{"formula": "freestanding (100)-oriented brookite (Pbca) TiO2 film 6 cation layers thick", "case": "O exchanged for NH on both surfaces at 1 per 28 Å² each, indexed to lattice parameters 9.2, 5.4 and 5.1 Å", "xc": "HSE06 on r2SCAN+rVV10 geometries", "remark": "not checked against measurements; these methods wrongly put other TiO2 phases below rutile", "energy relative to the bulk rutile (P42/mnm) phase and free NH3 and H2O at 0 K [meV per cation]": 430.2, "ΔE_bulk of the parent crystal vs. rutile (P42/mnm) [meV per cation]": -41.7}
{"formula": "P at the Σ7 (321)[-111] symmetric tilt grain boundary in fcc Ir", "case": "most stable interstitial site, one solute atom per 0.83 nm²", "xc": "DFT (r2SCAN)", "remark": "this method missed its lab check", "solute binding energy relative to a substitutional site in bulk Ir, negative if bound [eV]": -1.91}
{"formula": "gas-phase reaction Be(OMe)2 → Be(OMe) + OMe", "xc": "PBE0-D3(BJ)", "reactant Be-O distance to the leaving group [Å]": 1.407, "total Wiberg-Mayer bond order to the dissociating ligand": 0.43, "compliance-based force constant of the bond that breaks [N/m]": 383, "sum of Bader atomic charges over the leaving ligand in the reactant [e]": -0.86, "electronic dissociation energy to unrelaxed fragments [kJ mol⁻¹]": 502}
{"formula": "chlorinated monoclinic HfO2(-111), with 9.2 Cl per nm²", "case": "reaction Hf* + 4 Cl* + 3 H2(g) → Hf vacancy + HfH3Cl(g) + 3 HCl(g) at a top Hf atom (originally bonded to 4 O and 3 Cl), 1.31 nm² cell", "xc": "RPBE//r2SCAN+rVV10", "remark": "r2SCAN+rVV10 missed its lab check on which materials etch; includes the strain of a crowded layer; may include a rearrangement of the surface", "overall reaction energy, normalised to the number of atoms removed [eV]": 3.46}
{"formula": "amorphous phase of InGaZnO4 (270 K/ps quench)", "case": "O atom (bonded to 3 In; to 2 In and 1 Ga without the defect; 2.54 Å from the defect) at interstitial H (charge -1; as a hydroxyl; nearest metals Zn at 2.6 Å, Zn at 2.7 Å, Zn at 2.8 Å, In at 2.9 Å and In at 3.3 Å)", "xc": "HSE06 on r2SCAN geometries", "remark": "such values missed their lab check; a learned potential made the glass; metals trap two of the electrons, and in HSE06 such forms are almost never as stable as charge +1; includes a lasting rearrangement of the glass", "C_Q(¹⁷O) [MHz]": 5.41}
{"formula": "cubic rocksalt (B1) GaN with 4.17% scandium substitution on the cation sublattice", "case": "0 GPa, Ga46Sc2N48 quasirandom supercell, single configuration", "xc": "DFT (r2SCAN)", "a-axis lattice parameter [Å]": 4.232}
{"formula": "antipolar Pbca Hf0.5Zr0.5O2 with cation-site fractions of 6.25% W and 3.12% compensating vacancies", "case": "0 GPa, Zr15Hf14W2O64 quasirandom supercell, single configuration", "xc": "r2SCAN+rVV10", "effective number of nearest neighbors of W": 6.4, "mean W bond length [Å]": 1.974, "effective number of nearest neighbors of Hf": 6.8, "mean Hf bond length [Å]": 2.131, "effective number of nearest neighbors of Zr": 6.7, "mean Zr bond length [Å]": 2.143}
{"formula": "gas-phase dissociation BEt⁺ (rearranged) → B⁺ + C2H5", "xc": "ωB97M-V//ωB97X-D3(BJ)", "remark": "not checked against measurements", "energy of dissociation at 0 K [eV]": 3.57}